Calculated properties

Within DFT (PBE), a film with its surfaces parallel to the (001) planes of ruthenium (Ru) (approximately 10 Å thick, with Co on the outermost Ru sites) (remark: doubtful) is found to have a net moment of 0.69 μB/atom. Al2PAs in R3m was studied in DFT (LDA), where its mean electron mass equals 0.31 m_e. A neutral Br-site vacancy in Sr2CuO2Br2 in I4/mmm (35-atom host supercell, chemical potentials taken from the elemental phases) was studied in PBE+D4 (remark: doubtful: it includes the strain energy of another functional's geometry), where its defect formation energy equals 2.71 eV. MgZnAl4S8 in F-43m was studied in MACE-MPA-0 (machine-learned potential), where its energy of formation equals -1.10 eV/atom. Within DFT (r2SCAN), Sb substituting for Si in LiRh2Si2 in P4/mbm (1 in 12) is found to have a substitution energy of 2.00 eV. Within DFT (PBEsol), the (001) surface of Au in Fm-3m (6.1 Å film) is found to have a mean distance to the nearest neighbour of 2.860 Å, a distance between the film's outermost nuclei of 4.006 Å and a shortest distance between two atoms of 2.860 Å. Within DFT (LDA), a film with its surfaces parallel to the (100) planes of ruthenium monophosphide (RuP) (slab thickness of about 8 Å) is found to have a calculated band gap of 0.00 eV. Within DFT (PBE), a (100)-oriented surface of MnFeNi2 in I-4m2 (slab thickness = 5.3 Å) is found to have a calculated band gap of 0.00 eV. Within SevenNet-l3i5 (machine-learned potential), Ca2Ir2S5O in Amm2 is found to have a volume of 18.4 Å³/atom. A (001)-oriented surface of Sc2GaN3 in I4/mmm (slab thickness = 6.6 Å) was studied in DFT (LDA) (remark: doubtful: it includes the strain energy of another functional's geometry), where its surface energy equals 1.27 J/m2. PtCuAl4 in R-3m was studied in DFT (PBEsol), where its lattice constant a equals 4.111 Å and its lattice constant c equals 20.16 Å. Within PET-OMat-S+D3(BJ) (machine-learned potential), a neutral S-site vacancy (site 3 of 3) in ZrSnS3Se in P3m1 (24-atom host supercell, chemical potentials taken from the elemental phases) is found to have a defect formation energy of 1.87 eV. A neutral N-site vacancy in zinc silicon nitride (ZnSiN2) in R-3m (28-atom simulation cell) was studied in AM05, where its net spin moment of the cell equals 0.906 μB and its largest spin moment on one atom equals 0.082 μB. W2MoN3 in Cm was studied in rVV10, where its density of states within about 0.4 eV of the Fermi level equals 0.535 states/eV per atom. The (11-20) surface of Li2Mg4CoAu in R-3m (11.3 Å film) was studied in DFT (r2SCAN), where its work function equals 3.86 eV. Within BLYP, substitutional C on the P site (3-fold site) in Au2P3 in C2/m (substituted fraction x = 1/18) (remark: doubtful: it includes the strain energy of another functional's geometry) is found to have a substitution energy of 1.79 eV.